| Compound | Space group | Case | Theory | Result |
|---|---|---|---|---|
| monoclinic VTa₂O₆ | C2/m, no. 12 | neutral vacant vanadium site, 36-atom supercell | r²SCAN+D3(BJ) | net spin magnetisation per cell 7 μB; largest local magnetic moment (spin contribution) 2.263 μB |
| MgHg2Zn2Te5 | R3m | (11-20) surface, 8.9 Å film | DFT-PBEsol | ionization energy 5.21 eV |